DFT results

Si(GeH3)(OH)2-GeH3 + HO2⁻ reaction in aqueous solution (Si–Ge bond oxidation, SiGe cluster model), 1 further explicit water, etchant at 1 mol/L, multistep oxidation / PBE0-D3(BJ)/SMD//B3LYP-D4 (remark: this method missed its lab check; with so few waters the separated reactants lie too high, so the etchant seems too reactive) / Gibbs energy of the reactant complex relative to the separated reactants (25 °C) -16.0 kJ/mol / Gibbs energy of the first transition state relative to the separated reactants (Si-O forms, 25 °C) 19.2 kJ/mol / Gibbs energy of the intermediate relative to the separated reactants (adduct, 25 °C) -16.1 kJ/mol / Gibbs energy of the second transition state relative to the separated reactants (Ge-O forms, Si-Ge breaks, O-O breaks and H transfer, 25 °C) -5.8 kJ/mol / Gibbs energy of the product complex relative to the separated reactants (25 °C) -468.8 kJ/mol